Relaxed structures from a DFT study of the gas-phase ligand exchange MoO2(CH3)Cl + Al(CH3)3 → MoO2(CH3)2 + Al(CH3)2Cl

They can include metastable forms and fragments. Learned potentials proposed many of the starting structures.

The products' complex (1 Al, 4 C, 1 Cl, 12 H, 1 Mo and 2 O atoms, singlet), relaxed in ωB97X-D3(BJ):
21
pbc="F F F"
Mo 0.069 -1.578 0.385
C 0.678 -1.307 2.371
H 1.44 -2.039 2.668
H 1.022 -0.278 2.544
H -0.247 -1.467 2.957
Cl -1.106 0.76 0.941
O 0.654 -3.121 0.22
O 0.896 -0.557 -0.774
Al 0.374 1.232 -0.746
C -0.648 1.622 -2.356
H -1.413 0.851 -2.552
H 0.001 1.673 -3.247
H -1.171 2.59 -2.28
C 1.816 2.307 -0.004
H 1.474 3.326 0.246
H 2.225 1.864 0.92
H 2.653 2.411 -0.716
C -1.916 -2.021 -0.113
H -2.369 -1.21 -0.699
H -2.002 -2.986 -0.631
H -2.432 -2.072 0.865

The reactants' complex (1 Al, 4 C, 1 Cl, 12 H, 1 Mo and 2 O atoms, singlet), relaxed in ωB97X-D3(BJ):
21
pbc="F F F"
Mo -1.246 -0.548 1.082
C -1.644 1.174 2.246
H -2.469 1.688 1.725
H -1.935 0.915 3.27
H -0.751 1.816 2.265
Cl 0.075 -1.046 2.967
O -2.544 -1.561 1.224
O -1.317 0.315 -0.48
Al 0.339 0.229 -1.177
C 1.6 1.358 -0.221
H 1.517 2.411 -0.541
H 1.441 1.334 0.871
H 2.642 1.046 -0.402
C 0.479 -1.673 0.204
H 0.57 -1.856 -0.891
H 0.179 -2.665 0.574
H 1.462 -1.452 0.637
C 0.393 -0.298 -3.043
H 1.373 -0.716 -3.328
H 0.216 0.575 -3.695
H -0.379 -1.046 -3.288
